DFT results

formula & symmetry & theory & EFG V$_{zz}$ (Mn) [×10²¹ V/m²] & quadrupole asymmetry parameter for manganese & unsigned quadrupole coupling constant (QCC) of Mn [MHz] & frequency of the uppermost Mn NQR line [MHz] \\
\hline
C$_6$H$_{12}$MnN$_8$O$_4$ & #2 & r2SCAN+rVV10 & 2.48 & 0.56 & 19.8 & 5.63 \\